| Formula | Space group | Case | Method | Remark | Result |
|---|---|---|---|---|---|
| BaCu2InS4 | I-42m | - | DFT-PBEsol | - | volume 21.4 Å³/atom |
| BaCuIn5 | P4/mmm | - | MACE-MPA-0 (machine-learned potential) | - | shear modulus (Hill average) 18.21 GPa; Young's modulus (Hill average) 46.86 GPa; elastic constant C11 59.40 GPa; elastic constant C12 26.05 GPa; elastic constant C13 23.58 GPa; elastic constant C33 64.09 GPa |
| BaSrAsI | R3m | -0.8% equibiaxial strain in (11-20) | DD-RSH-CAM | - | calculated band gap 2.48 eV |
| Sr3PbSe4 | P4/mmm | +1% equibiaxial strain in (001) | r2SCAN+rVV10 | - | volume 30.6 Å³/atom |
| BaZnSi | P63/mmc | - | HISS | - | calculated band gap 0.00 eV |
| Pd2In3 | P-3m1 | ε_[0001] = +1.2%, uniaxial | DFT (r2SCAN) | doubtful: the k-mesh, or the interpolation on it, may be too coarse; without LO-TO splitting | highest zone-center phonon frequency 172 cm-1 |
| Cs2KOI | P4/mmm | - | DFT-PBEsol | doubtful: the cell and its end members may not have kept one structure | energy of mixing from K3OI and Cs3OI in the Pm-3m structure 8.543 meV/atom |
| AgCuTlInTe4 | I-4 | - | PET-OMat-S (machine-learned potential) | - | bulk modulus 37 GPa |